First-principles data

GGA-PBEsol predicts that Ir randomly substituted for Ni in orthorhombic NiSi in Pnma (3.1 defects per 100 lattice sites, i.e. 6% of the Ni sublattice) has a typical Ir–Ir nearest-neighbor distance of 4.14 Å, a typical distance d(Ir–Ni) to the closest Ni atom of 2.69 Å, a typical distance d(Ir–Si) to the closest Si atom of 2.34 Å, a typical Ni–Ni nearest-neighbor distance of 2.66 Å, a typical distance d(Ni–Si) to the closest Si atom of 2.27 Å and a typical Si–Si nearest-neighbor distance of 2.64 Å.